Calculations on anatase titania with DFT (PBE) yield a low-frequency dielectric constant of 59.4. In the lab, it shows a static permittivity of 31 (anatase, average over directions).
Calculations on zinc-blende GeC [F-43m] (+2% biaxial strain in the (001) plane, other dimensions held) with DFT (PBEsol) yield a low-frequency dielectric constant of 11.4.
With DFT (PBEsol), we obtain for TeMoO6 [P4mm] a low-frequency dielectric constant of 30.7.
With PBE+D3(BJ), we obtain for WSSe [P-3m1] a low-frequency dielectric constant of 12.5.
Calculations on NaBiZr2O6 [R3] (+1% biaxial strain in the (10-10) plane) with DFT (r2SCAN) yield a low-frequency dielectric constant of 35.2.
Calculations on MgZnO2 [I41/amd] (+0.5% uniaxial deformation along [100]) with DFT (PBEsol) yield a low-frequency dielectric constant of 16.0.
With DFT (PBE), we obtain for HgZn3S4 [P3m1] ((0001) biaxial strain, ε = -0.75%) (remark: doubtful) a low-frequency dielectric constant of 11.6.
Calculations on CSi9 [I-4] with DFT (PBE) (remark: doubtful) yield a low-frequency dielectric constant of 14.3.
Calculations on tungsten dinitride [P-6m2] (+2% uniaxial deformation along [1-100]) with DFT (r2SCAN) yield a low-frequency dielectric constant of 13.4.
With DFT (PBE), we obtain for 3C-carborundum a low-frequency dielectric constant of 10.3. Measurements on it find a static permittivity of 9.6 (3C, 298 K).
Calculations on GaAl2P2N [Imm2] with DFT (PBEsol) (remark: doubtful) yield a low-frequency dielectric constant of 13.7.
Calculations on cubic BaZrO3 [Pm-3m] with DFT (PBEsol) yield a low-frequency dielectric constant of 72.1. Experimentally, it has a static permittivity of 40 (perovskite, ceramic).